Relaxed structures from a DFT study of Fe on Si's site in GeSi3 (P-4m2)

They can include metastable forms and reference structures, such as a clean host or a free molecule. Learned potentials proposed many of the starting structures, and made any amorphous part.

A periodic cell (FeGe12Si35, charge -2, net moment 2 μB), relaxed in HSE06:
48
Lattice="-3.8855 -7.7711 -5.4926 3.8855 -7.7711 5.4926 -7.7711 3.8855 5.4926" pbc="T T T"
Si -5.818 -5.824 -2.755
Si -1.941 -9.681 -2.737
Si -1.947 -5.814 -2.743
Si -1.939 -11.644 -1.434
Si -5.858 -7.74 -1.4
Si -1.902 -7.739 -1.402
Si -5.867 -3.911 -1.393
Si -1.911 -3.898 -1.394
Ge -3.867 -11.677 0.007
Ge -7.774 -7.779 0.022
Ge -3.876 -7.76 -0.026
Ge 0.003 -7.817 0.03
Ge -7.782 -3.857 0.028
Ge -3.882 -3.875 -0.021
Ge 0 -3.834 0.029
Si -0.004 -9.812 1.383
Si -3.881 -9.707 1.373
Si -7.768 -5.82 1.409
Si -3.872 -5.817 1.383
Si 0.004 -5.829 1.386
Si -3.864 -1.947 1.404
Si 0.022 -1.843 1.389
Fe 0.007 -13.605 1.457
Si -7.778 -1.931 1.455
Si -5.819 -9.72 2.721
Si -1.946 -9.742 2.742
Si 1.924 -9.748 2.736
Si -5.805 -5.822 2.737
Si 1.92 -5.84 2.747
Si -5.811 -1.935 2.742
Si -1.918 -1.914 2.747
Si -1.935 -5.834 2.75
Si -5.827 -11.664 4.068
Si -5.837 -7.772 4.063
Si -1.937 -7.792 4.089
Si 1.942 -7.802 4.063
Si -5.828 -3.884 4.091
Si -1.919 -3.875 4.08
Si -5.83 0.008 4.094
Ge -7.775 -11.542 5.438
Ge -7.781 -7.892 5.446
Ge -3.894 -7.79 5.492
Ge 0.014 -7.773 5.497
Ge -3.876 -3.892 5.488
Si -3.901 -5.843 6.887
Si 0.005 -5.845 6.924
Si -3.905 -1.955 6.899
Si -1.949 -5.833 8.215

A periodic cell (FeGe12Si35, charge -2, net moment 4 μB), relaxed in HSE06 with forces of up to 0.12 eV/Å left:
48
Lattice="-3.8855 -7.7711 -5.4926 3.8855 -7.7711 5.4926 -7.7711 3.8855 5.4926" pbc="T T T"
Si -1.943 -9.685 -2.748
Si -5.856 -5.831 -2.73
Si -1.925 -5.812 -2.717
Si -1.924 -11.626 -1.424
Si -5.856 -7.757 -1.399
Si -1.903 -7.745 -1.394
Si -5.866 -3.901 -1.399
Si -1.903 -3.893 -1.391
Ge -3.867 -11.665 0.003
Ge -3.881 -7.766 -0.014
Ge 0.009 -7.787 0.033
Ge -7.787 -3.857 0.019
Ge -3.88 -3.874 -0.024
Ge 0.011 -3.863 0.035
Fe 0 -13.606 1.433
Si -0.001 -9.752 1.362
Si -3.895 -9.71 1.395
Si -7.767 -5.818 1.399
Si -3.867 -5.813 1.38
Si 0.017 -5.828 1.394
Si -7.781 -1.929 1.437
Si -3.863 -1.946 1.397
Si 0.027 -1.906 1.37
Si -5.839 -9.719 2.749
Si -1.939 -9.731 2.734
Si 1.918 -9.744 2.726
Si -5.802 -5.816 2.73
Si -1.93 -5.83 2.746
Si -5.811 -1.935 2.735
Si -1.913 -1.927 2.736
Si 1.928 -5.839 2.772
Si -5.844 -11.682 4.076
Si -1.94 -7.787 4.082
Si 1.959 -7.82 4.065
Si -5.847 -7.749 4.068
Si -5.828 -3.878 4.086
Si -1.926 -3.876 4.081
Si -5.828 0.002 4.089
Ge -7.776 -7.789 5.472
Ge -3.895 -7.782 5.483
Ge 0.019 -7.779 5.481
Ge -3.878 -3.893 5.491
Ge -3.891 -0.015 5.516
Si -3.902 -5.845 6.886
Si 0.003 -5.848 6.897
Si -3.91 -1.958 6.904
Si -1.943 -5.835 8.211
Ge -3.896 -3.877 10.96

A periodic cell (FeGe12Si35), relaxed in HSE06:
48
Lattice="-3.8855 -7.7711 -5.4926 3.8855 -7.7711 5.4926 -7.7711 3.8855 5.4926" pbc="T T T"
Si -5.722 -5.833 -2.806
Si -2.048 -5.831 -2.821
Si -1.934 -11.658 -1.389
Si -5.812 -7.76 -1.415
Si -1.96 -7.766 -1.421
Si -5.806 -3.901 -1.419
Si -1.959 -3.895 -1.421
Ge 0.011 -15.5 0.028
Ge 0.011 -11.702 0.037
Ge -7.764 -7.771 -0.007
Ge -3.882 -7.776 0.005
Ge -0.01 -7.774 -0.016
Ge -7.754 -3.889 -0.011
Ge -3.883 -3.881 0.003
Fe -0.002 -13.608 1.357
Si -3.88 -9.717 1.402
Si 0.003 -9.725 1.427
Si -7.769 -5.83 1.392
Si -3.88 -5.829 1.398
Si 0.007 -5.827 1.401
Si -7.8 -1.947 1.398
Si -3.895 -1.939 1.402
Si -0.005 -1.931 1.422
Si -5.826 -9.714 2.746
Si -9.707 -5.827 2.749
Si -5.827 -5.828 2.744
Si -1.938 -5.828 2.748
Si -5.845 -1.941 2.743
Si -1.943 -9.716 2.76
Si -1.952 -1.937 2.755
Si -5.821 -11.652 4.09
Si -5.823 -7.775 4.093
Si -1.938 -7.769 4.095
Si 1.948 -7.765 4.106
Si -5.831 -3.886 4.084
Si -1.943 -3.885 4.089
Si -5.825 0.003 4.082
Ge -3.881 -7.777 5.497
Ge 0.001 -7.766 5.501
Ge -3.888 -3.887 5.492
Ge -0.001 -3.888 5.495
Ge -7.778 0.005 5.471
Si -3.879 -5.83 6.891
Si 0.037 -5.824 6.899
Si -3.883 -1.945 6.889
Si -5.816 -5.831 8.248
Si -1.928 -5.826 8.235
Si -5.822 -1.939 8.242

A periodic cell (FeGe12Si35, net moment 2 μB), relaxed in HSE06:
48
Lattice="-3.8855 -7.7711 -5.4926 3.8855 -7.7711 5.4926 -7.7711 3.8855 5.4926" pbc="T T T"
Si -5.945 -5.815 -2.813
Si -1.948 -11.656 -1.4
Si -1.913 -7.762 -1.408
Si -5.833 -7.748 -1.447
Si -5.84 -3.903 -1.429
Si -1.926 -3.914 -1.418
Ge -0.02 -11.631 0.002
Ge -3.885 -7.762 -0.037
Ge -11.647 -3.893 0.003
Ge -7.755 -3.889 0.009
Ge -3.882 -3.897 -0.035
Si -3.895 -9.699 1.381
Si -0.015 -9.716 1.442
Si -7.743 -5.842 1.399
Si -3.882 -5.832 1.377
Si -0.004 -5.832 1.403
Si -3.843 -1.954 1.372
Si -7.678 -1.94 1.406
Si 0.033 -1.939 1.422
Fe 0.005 -13.593 1.487
Si -5.831 -9.713 2.744
Si -1.95 -5.825 2.742
Si 1.937 -5.826 2.747
Si -9.601 -1.96 2.7
Si -5.759 -1.954 2.736
Si -1.923 -1.937 2.734
Si -1.97 -9.709 2.753
Si 1.925 -9.726 2.771
Si -9.681 -5.817 2.753
Si -5.806 -5.837 2.755
Si -5.821 -11.649 4.1
Si -5.829 -7.787 4.109
Si -1.958 -7.764 4.087
Si 1.945 -7.762 4.105
Si -5.812 -3.892 4.09
Si -1.949 -3.878 4.077
Si -5.817 -0.009 4.078
Ge -3.884 -7.766 5.512
Ge -0.013 -7.772 5.486
Ge -7.757 -3.896 5.495
Ge -3.882 -3.889 5.5
Ge -0.017 -3.877 5.487
Ge -7.756 -0.001 5.485
Ge -3.876 -0.008 5.488
Si -3.922 -5.824 6.908
Si -0.099 -5.824 6.878
Si -3.892 -1.948 6.897
Si -1.996 -5.828 8.25

A periodic cell (FeGe12Si35, net moment 4 μB), relaxed in HSE06:
48
Lattice="-3.8855 -7.7711 -5.4926 3.8855 -7.7711 5.4926 -7.7711 3.8855 5.4926" pbc="T T T"
Si -5.877 -5.832 -2.733
Si -1.961 -11.652 -1.441
Si -5.85 -7.756 -1.382
Si -1.914 -7.761 -1.382
Si -5.85 -3.902 -1.381
Si -1.921 -3.885 -1.377
Ge -7.776 -7.78 0.022
Ge -3.88 -7.767 -0.015
Ge 0.011 -7.81 0.017
Ge -7.775 -3.872 0.025
Ge -3.882 -3.871 -0.009
Ge 0.009 -3.842 0.017
Fe 0.003 -13.602 1.446
Si 0 -9.797 1.428
Si -3.873 -9.712 1.38
Si -7.762 -5.829 1.406
Si -3.883 -5.822 1.378
Si -0.014 -5.83 1.403
Si -7.754 -1.934 1.431
Si -3.874 -1.941 1.409
Si 0.012 -1.858 1.434
Si -5.816 -9.716 2.716
Si -5.81 -5.815 2.733
Si -1.955 -5.833 2.746
Si 1.924 -5.833 2.729
Si -1.95 -9.739 2.754
Si -9.695 -5.793 2.753
Si -9.667 -1.937 2.774
Si -5.81 -1.936 2.755
Si -1.939 -1.919 2.76
Si -5.802 -11.656 4.062
Si -5.809 -7.772 4.055
Si -1.94 -7.783 4.086
Si 1.915 -7.784 4.056
Si -5.823 -3.889 4.094
Si -1.93 -3.884 4.081
Si -5.824 0.011 4.099
Ge -7.773 -7.799 5.392
Ge -3.887 -7.784 5.491
Ge 0 -7.78 5.492
Ge -3.876 -3.885 5.487
Ge 0.008 -3.89 5.489
Si -3.889 -5.833 6.88
Si -0.016 -5.834 6.89
Si -3.896 -1.955 6.9
Si -5.82 -5.865 8.23
Si -1.95 -5.838 8.219
Ge -3.887 -3.867 10.877

A periodic cell (FeGe12Si35, charge -1, net moment 1 μB), relaxed in HSE06:
48
Lattice="-3.8855 -7.7711 -5.4926 3.8855 -7.7711 5.4926 -7.7711 3.8855 5.4926" pbc="T T T"
Si -5.884 -5.824 -2.846
Si -5.844 -7.742 -1.456
Si -5.84 -3.907 -1.456
Si -1.928 -11.654 -1.391
Si -1.908 -7.741 -1.436
Si -1.914 -3.901 -1.433
Ge -3.88 -7.749 -0.055
Ge -3.88 -3.894 -0.051
Ge 0.003 -15.474 0.026
Ge -0.004 -11.71 0.031
Ge -7.759 -7.766 -0.005
Ge -7.747 -3.88 -0.004
Si -3.898 -9.691 1.363
Si -0.008 -9.738 1.409
Si -7.753 -5.826 1.4
Si -3.879 -5.824 1.373
Si 0.014 -5.821 1.393
Si -3.85 -1.952 1.364
Si -7.698 -1.94 1.405
Si 0.035 -1.907 1.405
Fe 0.012 -13.597 1.503
Si -5.828 -9.71 2.736
Si -1.964 -9.709 2.727
Si -5.806 -5.829 2.746
Si -1.938 -5.824 2.73
Si -9.643 -1.933 2.669
Si -5.771 -1.94 2.728
Si -1.922 -1.934 2.723
Si 1.924 -9.712 2.756
Si -9.689 -5.82 2.757
Si 1.944 -5.826 2.753
Si -5.831 -11.644 4.101
Si -5.838 -7.777 4.097
Si -1.954 -7.769 4.073
Si 1.955 -7.767 4.105
Si -5.817 -3.881 4.082
Si -1.944 -3.875 4.069
Si -5.818 0.004 4.077
Ge -3.884 -7.77 5.498
Ge -0.012 -7.764 5.48
Ge -7.765 -3.895 5.493
Ge -3.881 -3.885 5.495
Ge -0.01 -3.883 5.483
Ge -7.761 0.021 5.488
Si -3.914 -5.827 6.899
Si -0.07 -5.825 6.888
Si -3.893 -1.938 6.889
Si -1.981 -5.815 8.239

A periodic cell (FeGe12Si35, charge -1, net moment 5 μB), relaxed in HSE06:
48
Lattice="-3.8855 -7.7711 -5.4926 3.8855 -7.7711 5.4926 -7.7711 3.8855 5.4926" pbc="T T T"
Si -5.876 -5.827 -2.737
Si -1.936 -11.639 -1.432
Si -5.841 -7.759 -1.408
Si -1.91 -7.752 -1.404
Si -5.843 -3.89 -1.41
Si -1.912 -3.878 -1.401
Ge -3.873 -11.654 -0.005
Ge -7.77 -7.774 0.006
Ge -3.877 -7.76 -0.021
Ge 0.01 -7.783 0.018
Ge -7.768 -3.864 0.008
Ge -3.876 -3.872 -0.025
Ge 0.011 -3.856 0.018
Fe 0.002 -13.596 1.415
Si -3.891 -9.701 1.384
Si 0.004 -9.743 1.382
Si -7.758 -5.819 1.394
Si -3.873 -5.812 1.374
Si 0.009 -5.821 1.386
Si -7.761 -1.93 1.418
Si -3.867 -1.944 1.391
Si 0.025 -1.904 1.388
Si -5.834 -9.715 2.734
Si -1.943 -9.722 2.729
Si -9.701 -5.802 2.742
Si -5.804 -5.815 2.732
Si -1.936 -5.828 2.735
Si 1.934 -5.833 2.748
Si -5.806 -1.93 2.738
Si -1.923 -1.927 2.735
Si -9.673 -1.925 2.77
Si -5.823 -11.664 4.075
Si -5.829 -7.758 4.061
Si -1.942 -7.778 4.075
Si 1.945 -7.794 4.063
Si -5.825 -3.875 4.082
Si -1.927 -3.878 4.072
Si -5.826 0.011 4.084
Ge -7.771 -7.761 5.444
Ge -3.889 -7.776 5.481
Ge 0.009 -7.778 5.477
Ge -3.876 -3.883 5.482
Si -3.891 -5.832 6.876
Si -0.013 -5.839 6.879
Si -3.901 -1.945 6.888
Si -5.834 -5.844 8.218
Si -1.946 -5.824 8.215
Ge -3.889 -3.889 10.936

A periodic cell (FeGe12Si35, charge -1, net moment 3 μB), relaxed in HSE06:
48
Lattice="-3.8855 -7.7711 -5.4926 3.8855 -7.7711 5.4926 -7.7711 3.8855 5.4926" pbc="T T T"
Si -1.938 -9.68 -2.74
Si -5.865 -5.817 -2.724
Si -1.96 -11.647 -1.447
Si -1.899 -7.757 -1.384
Si -5.85 -7.745 -1.386
Si -5.866 -3.895 -1.379
Si -1.914 -3.886 -1.383
Ge -7.775 -7.777 0.021
Ge -3.872 -7.758 -0.015
Ge 0.008 -7.816 0.034
Ge -7.783 -3.864 0.03
Ge -3.883 -3.87 -0.013
Ge 0.003 -3.835 0.026
Si -0.003 -9.813 1.402
Si -3.876 -9.707 1.376
Si -7.77 -5.824 1.409
Si -3.877 -5.814 1.384
Si 0 -5.827 1.397
Si -7.768 -1.935 1.444
Si -3.872 -1.947 1.413
Si 0.015 -1.845 1.407
Fe 0.006 -13.608 1.458
Si -5.817 -9.72 2.717
Si -1.946 -9.734 2.749
Si -5.81 -5.821 2.733
Si -1.943 -5.834 2.747
Si 1.927 -5.84 2.736
Si -9.674 -1.936 2.785
Si -5.815 -1.938 2.756
Si -1.929 -1.911 2.754
Si -5.809 -11.668 4.054
Si -5.825 -7.774 4.056
Si -1.935 -7.784 4.092
Si 1.93 -7.799 4.052
Si -5.83 -3.893 4.094
Si -1.925 -3.878 4.078
Si -5.829 0.012 4.096
Ge -7.787 -7.837 5.402
Ge -3.892 -7.79 5.49
Ge 0.015 -7.783 5.497
Ge -3.877 -3.888 5.485
Ge 0.011 -3.896 5.494
Si -3.895 -5.84 6.877
Si -0.002 -5.842 6.9
Si -3.898 -1.954 6.895
Si -5.834 -5.866 8.221
Si -1.946 -5.839 8.208
Ge -3.882 -3.832 10.884

A periodic cell (FeGe12Si35, charge -1, net moment 5 μB), relaxed in DD-RSH-CAM:
48
Lattice="-3.8855 -7.7711 -5.4926 3.8855 -7.7711 5.4926 -7.7711 3.8855 5.4926" pbc="T T T"
Si -5.913 -5.835 -2.706
Si -1.95 -11.641 -1.439
Si -5.854 -7.768 -1.392
Si -1.902 -7.758 -1.391
Si -5.861 -3.893 -1.395
Si -1.905 -3.879 -1.386
Ge -3.876 -11.667 0.004
Ge -3.877 -7.759 -0.015
Ge 0.011 -7.795 0.033
Ge -7.779 -3.865 0.027
Ge -3.879 -3.875 -0.021
Ge 0.013 -3.854 0.034
Fe 0 -13.603 1.426
Si -0.009 -9.765 1.394
Si -3.891 -9.707 1.385
Si -7.762 -5.826 1.409
Si -3.869 -5.812 1.384
Si 0.005 -5.828 1.399
Si -3.863 -1.951 1.406
Si -7.748 -1.933 1.44
Si 0.027 -1.89 1.4
Si -5.831 -9.714 2.733
Si -1.954 -9.73 2.74
Si 1.923 -9.745 2.728
Si -9.704 -5.801 2.75
Si -5.801 -5.815 2.731
Si -1.936 -5.832 2.747
Si -5.799 -1.936 2.747
Si -1.92 -1.927 2.742
Si 1.926 -5.839 2.754
Si -9.637 -1.928 2.8
Si -5.816 -11.669 4.06
Si -5.819 -7.758 4.055
Si -1.939 -7.785 4.082
Si 1.928 -7.806 4.053
Si -5.827 -3.883 4.086
Si -1.929 -3.88 4.076
Si -5.825 0.006 4.09
Ge -7.774 -7.761 5.411
Ge -3.887 -7.783 5.494
Ge 0.009 -7.784 5.492
Ge -3.879 -3.888 5.489
Ge -3.89 -0.013 5.518
Si -3.905 -5.835 6.887
Si -0.028 -5.846 6.899
Si -3.907 -1.956 6.906
Si -1.959 -5.836 8.216
Ge -3.893 -3.901 10.899

A periodic cell (FeGe12Si35, charge -4), relaxed in DD-RSH-CAM with forces of up to 0.15 eV/Å left:
48
Lattice="-3.8855 -7.7711 -5.4926 3.8855 -7.7711 5.4926 -7.7711 3.8855 5.4926" pbc="T T T"
Si -5.963 -5.86 -2.788
Si -5.874 -3.928 -1.468
Si -1.95 -11.625 -1.449
Si -5.896 -7.766 -1.441
Si -1.866 -7.765 -1.402
Si -1.92 -3.92 -1.438
Ge -3.897 -3.884 -0.065
Ge -0.044 -11.739 -0.017
Ge -3.884 -7.767 -0.047
Ge -7.755 -3.871 0.014
Ge -0.025 -3.841 0.033
Ge 0.01 -15.357 0.072
Si -0.025 -9.782 1.377
Si -3.923 -9.724 1.366
Si -7.778 -5.833 1.397
Si -3.899 -5.805 1.358
Si -0.013 -5.791 1.421
Si -3.868 -1.968 1.37
Si -7.733 -1.936 1.427
Si 0.023 -1.854 1.36
Fe -0.01 -13.506 1.589
Si -5.842 -9.737 2.746
Si -1.972 -9.744 2.715
Si -9.713 -5.794 2.735
Si -5.814 -5.809 2.722
Si -1.962 -5.83 2.728
Si -5.778 -1.961 2.724
Si -1.92 -1.939 2.707
Si 1.894 -9.735 2.754
Si 1.912 -5.836 2.776
Si -9.62 -1.969 2.753
Si -5.902 -7.756 4.045
Si -1.992 -7.796 4.049
Si -1.946 -3.88 4.037
Si -5.884 -0.007 4.049
Si -5.85 -11.669 4.101
Si 1.983 -7.789 4.094
Si -5.796 -3.884 4.064
Ge -3.941 -7.791 5.484
Ge -0.012 -7.771 5.465
Ge -7.721 -3.893 5.55
Ge -3.864 -3.886 5.508
Ge -0.012 -3.898 5.467
Ge -3.93 -0.021 5.499
Si -3.949 -5.851 6.893
Si -0.107 -5.82 6.878
Si -3.929 -1.949 6.917
Si -2.005 -5.815 8.226

A periodic cell (FeGe12Si35, charge -4, net moment 4 μB), relaxed in DD-RSH-CAM:
48
Lattice="-3.8855 -7.7711 -5.4926 3.8855 -7.7711 5.4926 -7.7711 3.8855 5.4926" pbc="T T T"
Si -5.939 -5.831 -2.7
Si -1.962 -11.611 -1.475
Si -5.882 -7.767 -1.404
Si -1.88 -7.758 -1.388
Si -5.894 -3.895 -1.413
Si -1.91 -3.88 -1.396
Ge -3.879 -7.775 -0.011
Ge -3.897 -3.864 -0.04
Ge -7.796 -3.846 0.031
Ge 0.031 -7.781 0.063
Ge -0.005 -3.852 0.055
Si -0.04 -9.765 1.363
Si -3.932 -9.732 1.39
Si -7.776 -5.821 1.391
Si -3.883 -5.798 1.359
Si -0.001 -5.805 1.414
Si -3.876 -1.956 1.393
Si 0.009 -1.884 1.363
Fe -0.014 -13.575 1.46
Si -7.776 -1.922 1.455
Si 1.889 -9.755 2.714
Si -1.974 -9.738 2.731
Si -9.724 -5.779 2.728
Si -5.804 -5.8 2.718
Si -1.95 -5.829 2.737
Si -5.804 -1.953 2.74
Si -1.924 -1.929 2.73
Si -5.86 -9.73 2.758
Si 1.919 -5.839 2.775
Si -9.648 -1.934 2.825
Si -5.838 -11.696 4.047
Si 1.954 -7.829 4.03
Si -5.883 -7.738 4.037
Si -1.939 -3.876 4.046
Si -1.978 -7.789 4.057
Si -5.817 -3.884 4.07
Si -5.874 0.002 4.052
Ge -7.819 -7.763 5.421
Ge -3.93 -7.789 5.486
Ge 0.01 -7.787 5.461
Ge -3.871 -3.886 5.499
Ge 0 -3.899 5.477
Ge -3.929 -0.023 5.508
Si -3.931 -5.849 6.883
Si -0.038 -5.841 6.873
Si -3.929 -1.954 6.91
Si -1.961 -5.834 8.194
Ge -3.893 -3.859 10.924

A periodic cell (FeGe12Si35, charge -3, net moment 3 μB), relaxed in DD-RSH-CAM:
48
Lattice="-3.8855 -7.7711 -5.4926 3.8855 -7.7711 5.4926 -7.7711 3.8855 5.4926" pbc="T T T"
Si -5.902 -5.825 -2.7
Si -1.941 -11.618 -1.454
Si -5.862 -7.76 -1.4
Si -1.876 -7.754 -1.386
Si -5.878 -3.895 -1.397
Si -1.905 -3.887 -1.395
Ge -3.867 -11.663 -0.001
Ge -3.869 -7.769 -0.014
Ge -3.883 -3.871 -0.028
Ge 0.006 -3.865 0.044
Ge -7.785 -3.849 0.039
Ge 0.034 -7.783 0.055
Fe 0.002 -13.597 1.44
Si -0.019 -9.763 1.36
Si -3.903 -9.717 1.397
Si -7.764 -5.822 1.402
Si -3.867 -5.805 1.376
Si 0.015 -5.817 1.414
Si -3.858 -1.954 1.4
Si 0.027 -1.897 1.358
Si -7.762 -1.923 1.46
Si 1.904 -9.757 2.715
Si -1.951 -9.735 2.741
Si -9.717 -5.787 2.736
Si -5.794 -5.807 2.728
Si -5.793 -1.948 2.747
Si -1.905 -1.926 2.735
Si -5.838 -9.728 2.76
Si -1.935 -5.828 2.75
Si 1.931 -5.844 2.78
Si -9.65 -1.934 2.813
Si 1.959 -7.833 4.045
Si -5.825 -11.695 4.06
Si -1.949 -7.787 4.078
Si -5.86 -7.745 4.052
Si -5.807 -3.884 4.085
Si -1.919 -3.872 4.065
Si -5.841 0.001 4.074
Ge -7.796 -7.772 5.434
Ge -3.91 -7.79 5.49
Ge 0.026 -7.78 5.482
Ge -3.861 -3.886 5.501
Ge -3.9 -0.021 5.519
Si -3.912 -5.848 6.886
Si -0.01 -5.837 6.892
Si -3.91 -1.956 6.917
Si -1.947 -5.836 8.201
Ge -3.886 -3.882 10.922

A periodic cell (FeGe12Si35, charge -4, net moment 2 μB), relaxed in DD-RSH-CAM with forces of up to 0.18 eV/Å left:
48
Lattice="-3.8855 -7.7711 -5.4926 3.8855 -7.7711 5.4926 -7.7711 3.8855 5.4926" pbc="T T T"
Si -5.941 -5.842 -2.697
Si -1.927 -11.618 -1.461
Si -5.871 -7.773 -1.406
Si -1.883 -7.753 -1.391
Si -5.88 -3.9 -1.412
Si -1.879 -3.882 -1.382
Ge -3.861 -11.668 -0.006
Ge -3.877 -7.776 -0.02
Ge -7.793 -3.853 0.031
Ge -3.874 -3.875 -0.031
Ge 0.03 -7.778 0.055
Ge 0.036 -3.865 0.063
Si -0.014 -9.763 1.359
Si -3.904 -9.718 1.39
Si -7.764 -5.816 1.408
Si -3.87 -5.82 1.366
Si 0.003 -5.826 1.432
Si -3.86 -1.948 1.399
Si 0.027 -1.882 1.362
Fe -0.001 -13.588 1.502
Si -7.754 -1.928 1.455
Si 1.908 -9.759 2.721
Si -1.947 -9.74 2.73
Si -9.712 -5.783 2.735
Si -5.79 -5.808 2.727
Si -1.943 -5.836 2.748
Si -5.786 -1.933 2.742
Si -1.905 -1.927 2.732
Si -5.834 -9.717 2.755
Si 1.929 -5.837 2.777
Si -9.62 -1.925 2.825
Si 1.949 -7.826 4.035
Si -5.839 -7.742 4.049
Si -5.847 -11.685 4.055
Si -1.947 -7.794 4.061
Si -5.82 -3.877 4.067
Si -1.928 -3.877 4.059
Si -5.824 0.003 4.067
Ge -7.776 -7.784 5.434
Ge -3.892 -7.789 5.495
Ge 0.019 -7.784 5.478
Ge -3.872 -3.887 5.497
Ge -3.894 -0.02 5.531
Si -3.917 -5.845 6.886
Si -0.037 -5.847 6.89
Si -3.914 -1.96 6.921
Si -1.958 -5.842 8.207
Ge -3.902 -3.857 10.936

A periodic cell (FeGe12Si35, charge -2, net moment 2 μB), relaxed in DD-RSH-CAM:
48
Lattice="-3.8855 -7.7711 -5.4926 3.8855 -7.7711 5.4926 -7.7711 3.8855 5.4926" pbc="T T T"
Si -1.941 -9.66 -2.744
Si -5.917 -5.825 -2.684
Si -1.964 -11.634 -1.47
Si -5.867 -7.756 -1.381
Si -1.882 -7.756 -1.379
Si -5.882 -3.895 -1.377
Si -1.907 -3.877 -1.373
Ge -3.871 -7.759 -0.017
Ge -3.887 -3.872 -0.011
Ge -7.792 -3.849 0.046
Ge 0.007 -3.828 0.045
Ge 0.022 -7.82 0.05
Si -0.018 -9.824 1.395
Si -3.886 -9.715 1.37
Si -7.77 -5.82 1.407
Si -3.866 -5.813 1.383
Si 0.01 -5.825 1.4
Si -3.865 -1.945 1.409
Si 0.015 -1.833 1.398
Fe 0.006 -13.602 1.487
Si -7.751 -1.923 1.457
Si 1.921 -9.769 2.722
Si -5.817 -9.722 2.727
Si -5.802 -5.805 2.726
Si -1.961 -9.746 2.75
Si -1.932 -5.83 2.751
Si 1.929 -5.842 2.75
Si -9.622 -1.928 2.829
Si -5.799 -1.94 2.762
Si -1.926 -1.91 2.755
Si -5.8 -11.678 4.033
Si -5.819 -7.76 4.031
Si 1.922 -7.816 4.029
Si -1.935 -7.789 4.074
Si -5.822 -3.891 4.087
Si -1.92 -3.874 4.067
Si -5.834 0.008 4.09
Ge -7.783 -7.816 5.365
Ge -3.892 -7.794 5.487
Ge 0.016 -7.78 5.493
Ge -3.871 -3.887 5.488
Ge 0.016 -3.9 5.49
Ge -3.9 -0.019 5.532
Si -3.907 -5.844 6.873
Si -0.014 -5.84 6.898
Si -3.9 -1.964 6.906
Si -1.956 -5.851 8.202
Ge -3.883 -3.844 10.848

A periodic cell (FeGe12Si35, charge -2, net moment 4 μB), relaxed in DD-RSH-CAM:
48
Lattice="-3.8855 -7.7711 -5.4926 3.8855 -7.7711 5.4926 -7.7711 3.8855 5.4926" pbc="T T T"
Si -5.901 -5.834 -2.702
Si -1.925 -11.621 -1.436
Si -5.862 -7.763 -1.393
Si -1.894 -7.747 -1.39
Si -5.876 -3.897 -1.394
Si -1.896 -3.884 -1.385
Ge -3.862 -11.666 0.001
Ge -3.878 -7.768 -0.016
Ge 0.014 -7.782 0.041
Ge -7.794 -3.85 0.026
Ge -3.88 -3.873 -0.025
Ge 0.014 -3.867 0.044
Fe 0.001 -13.604 1.434
Si -3.898 -9.711 1.397
Si -0.009 -9.746 1.361
Si -7.767 -5.82 1.399
Si -3.868 -5.812 1.378
Si 0.018 -5.828 1.407
Si -3.857 -1.945 1.401
Si 0.029 -1.911 1.37
Si -7.766 -1.926 1.45
Si 1.911 -9.752 2.715
Si -1.945 -9.732 2.734
Si -9.715 -5.794 2.74
Si -5.8 -5.811 2.721
Si -1.934 -5.832 2.744
Si -5.799 -1.934 2.738
Si -1.909 -1.925 2.735
Si -5.836 -9.717 2.753
Si 1.929 -5.843 2.775
Si -9.653 -1.921 2.807
Si 1.952 -7.832 4.05
Si -5.843 -11.689 4.066
Si -1.937 -7.788 4.081
Si -5.843 -7.738 4.055
Si -5.825 -3.879 4.084
Si -1.921 -3.877 4.075
Si -5.828 0.004 4.088
Ge -7.774 -7.761 5.444
Ge -3.897 -7.788 5.481
Ge 0.024 -7.779 5.482
Ge -3.876 -3.89 5.488
Ge -3.893 -0.023 5.522
Si -3.909 -5.846 6.88
Si -0.012 -5.848 6.9
Si -3.909 -1.961 6.916
Si -1.954 -5.838 8.203
Ge -3.902 -3.902 10.933

A periodic cell (FeGe12Si35), relaxed in DD-RSH-CAM with forces of up to 0.14 eV/Å left:
48
Lattice="-3.8855 -7.7711 -5.4926 3.8855 -7.7711 5.4926 -7.7711 3.8855 5.4926" pbc="T T T"
Si -2.024 -5.823 -2.775
Si -5.758 -5.847 -2.744
Si -1.945 -11.638 -1.424
Si -5.835 -7.761 -1.382
Si -1.938 -7.747 -1.404
Si -5.815 -3.902 -1.403
Si -1.942 -3.877 -1.414
Ge -3.864 -11.663 0.018
Ge -7.77 -7.776 0.018
Ge -3.878 -7.761 0.005
Ge -0.004 -7.777 0.002
Ge -7.749 -3.876 0.006
Ge -3.871 -3.865 -0.001
Ge -0.012 -3.877 -0.01
Fe -0.018 -13.672 1.287
Si -3.875 -9.705 1.397
Si -0.004 -9.742 1.42
Si -7.769 -5.825 1.407
Si -3.877 -5.812 1.402
Si -0.005 -5.826 1.423
Si -7.805 -1.943 1.442
Si -3.894 -1.938 1.427
Si -0.012 -1.904 1.445
Si -5.821 -9.702 2.732
Si -9.706 -5.802 2.746
Si -5.816 -5.807 2.735
Si 1.938 -5.82 2.747
Si -1.944 -9.729 2.756
Si -1.947 -5.832 2.764
Si -5.844 -1.934 2.755
Si -1.955 -1.935 2.774
Si -5.779 -11.658 4.051
Si -5.815 -7.757 4.069
Si -1.937 -7.784 4.101
Si 1.911 -7.781 4.058
Si -5.827 -3.881 4.096
Si -1.925 -3.889 4.104
Si -5.824 0.015 4.099
Ge -7.764 -7.766 5.438
Ge -3.885 -7.785 5.503
Ge 0.002 -7.772 5.513
Ge -3.88 -3.881 5.496
Si -3.882 -5.829 6.889
Si 0.051 -5.828 6.929
Si -3.892 -1.947 6.906
Si -5.829 -5.846 8.216
Si -1.93 -5.837 8.218
Ge -3.876 -3.973 10.851
